{"formula": "K2CoAs2", "sg": "Cmcm", "xc": "r2SCAN+rVV10", "crystallographic density Dx [g cm⁻³]": 3.47, "decomposition energy (negative if stable) [meV per atom]": 170, "E_coh per atom [eV per atom]": 2.90, "density of states at the Fermi level [per eV per atom]": 0.28}
{"formula": "VIr3", "sg": "P6_3/mmc", "xc": "PBE", "crystallographic density Dx [g cm⁻³]": 18.51, "decomposition energy (negative if stable) [meV per atom]": 22, "E_coh per atom [eV per atom]": 7.33, "density of states at the Fermi level [per eV per atom]": 0.47}
{"formula": "LaRhSn2", "sg": "Cmcm", "xc": "r2SCAN", "crystallographic density Dx [g cm⁻³]": 8.17, "decomposition energy (negative if stable) [meV per atom]": -19, "E_coh per atom [eV per atom]": 4.82, "density of states at the Fermi level [per eV per atom]": 0.45}
{"formula": "KMnTe2", "sg": "I-4m2", "xc": "HSE06", "crystallographic density Dx [g cm⁻³]": 4.16}
{"formula": "Cr3OsO6(OH)2", "sg": "C2/m", "xc": "r2SCAN", "crystallographic density Dx [g cm⁻³]": 6.35, "decomposition energy (negative if stable) [meV per atom]": 9, "E_coh per atom [eV per atom]": 5.10}
{"formula": "TcMnIr2", "sg": "Pmma", "xc": "PBEsol", "crystallographic density Dx [g cm⁻³]": 16.76, "density of states at the Fermi level [per eV per atom]": 0.54}
{"formula": "NaCrTc2O6", "sg": "Cm", "xc": "r2SCAN+U", "crystallographic density Dx [g cm⁻³]": 4.64, "decomposition energy (negative if stable) [meV per atom]": 69}
{"formula": "La2Pt2AsP", "sg": "P-3m1", "xc": "r2SCAN", "crystallographic density Dx [g cm⁻³]": 9.78, "decomposition energy (negative if stable) [meV per atom]": 9, "E_coh per atom [eV per atom]": 5.75, "density of states at the Fermi level [per eV per atom]": 0.24}
{"formula": "iron dioxide", "sg": "P-31m", "xc": "r2SCAN", "crystallographic density Dx [g cm⁻³]": 5.30, "E_coh per atom [eV per atom]": 4.82, "density of states at the Fermi level [per eV per atom]": 0.41}
{"formula": "KVN2", "sg": "I-42d", "xc": "PBE", "crystallographic density Dx [g cm⁻³]": 2.99, "decomposition energy (negative if stable) [meV per atom]": -133, "E_coh per atom [eV per atom]": 4.96}
{"formula": "ThMnAl", "sg": "Amm2", "xc": "r2SCAN", "crystallographic density Dx [g cm⁻³]": 8.29, "decomposition energy (negative if stable) [meV per atom]": 32, "E_coh per atom [eV per atom]": 4.52, "density of states at the Fermi level [per eV per atom]": 0.82}
{"formula": "NaBeB6", "sg": "R-3m", "xc": "PBE", "crystallographic density Dx [g cm⁻³]": 2.25, "decomposition energy (negative if stable) [meV per atom]": 267, "E_coh per atom [eV per atom]": 5.07, "density of states at the Fermi level [per eV per atom]": 0.08}
{"formula": "Lu2ZrSeS4", "sg": "Cm", "xc": "r2SCAN", "crystallographic density Dx [g cm⁻³]": 5.40, "decomposition energy (negative if stable) [meV per atom]": 24, "E_coh per atom [eV per atom]": 5.65}
{"formula": "MnOsSi2", "sg": "Fm-3m", "xc": "r2SCAN", "crystallographic density Dx [g cm⁻³]": 10.62, "decomposition energy (negative if stable) [meV per atom]": 191, "E_coh per atom [eV per atom]": 5.40, "density of states at the Fermi level [per eV per atom]": 0.55}
{"formula": "RbNi4O6", "sg": "R-3m", "xc": "r2SCAN+rVV10", "crystallographic density Dx [g cm⁻³]": 4.46, "E_coh per atom [eV per atom]": 4.59, "density of states at the Fermi level [per eV per atom]": 0.17}
{"formula": "Ta4NbAs2P3", "sg": "P6_3/mmc", "xc": "r2SCAN", "crystallographic density Dx [g cm⁻³]": 10.70, "decomposition energy (negative if stable) [meV per atom]": 32, "E_coh per atom [eV per atom]": 6.29, "density of states at the Fermi level [per eV per atom]": 0.25}
{"formula": "GdNiCu2", "sg": "R-3m", "xc": "PBE", "crystallographic density Dx [g cm⁻³]": 9.09, "decomposition energy (negative if stable) [meV per atom]": 36, "E_coh per atom [eV per atom]": 4.12, "density of states at the Fermi level [per eV per atom]": 0.61}
{"formula": "Ba2NiF6", "sg": "I4/mmm", "xc": "r2SCAN+U", "crystallographic density Dx [g cm⁻³]": 5.54}
{"formula": "SbB3O6", "sg": "Cc", "xc": "PBE", "crystallographic density Dx [g cm⁻³]": 1.68, "decomposition energy (negative if stable) [meV per atom]": 15, "E_coh per atom [eV per atom]": 6.13}
{"formula": "Eu8Cl15F", "sg": "Pm", "xc": "r2SCAN+rVV10", "crystallographic density Dx [g cm⁻³]": 5.13, "decomposition energy (negative if stable) [meV per atom]": 17, "E_coh per atom [eV per atom]": 4.57}
{"formula": "SrCdSi2O6", "sg": "C2/c", "xc": "r2SCAN", "crystallographic density Dx [g cm⁻³]": 4.60, "decomposition energy (negative if stable) [meV per atom]": 15, "E_coh per atom [eV per atom]": 5.73}
{"formula": "LiPt", "sg": "Fd-3m", "xc": "r2SCAN", "crystallographic density Dx [g cm⁻³]": 11.86, "decomposition energy (negative if stable) [meV per atom]": 222, "E_coh per atom [eV per atom]": 4.05, "density of states at the Fermi level [per eV per atom]": 1.02}
{"formula": "TiMn2", "sg": "R-3m", "xc": "r2SCAN", "crystallographic density Dx [g cm⁻³]": 6.33, "decomposition energy (negative if stable) [meV per atom]": 30, "E_coh per atom [eV per atom]": 3.82, "density of states at the Fermi level [per eV per atom]": 0.64}
{"formula": "Rb3NiO3", "sg": "Amm2", "xc": "r2SCAN", "crystallographic density Dx [g cm⁻³]": 4.14, "decomposition energy (negative if stable) [meV per atom]": 45, "E_coh per atom [eV per atom]": 3.45}